Computed values

Crystal  Symmetry  System  Functional  Mean atomic volume [Å^3/atom]
sulvanite-type Cu3TaSe4  P-43m  -0.5% uniaxial strain along [111]  PET-OMat-S (machine-learned potential)  23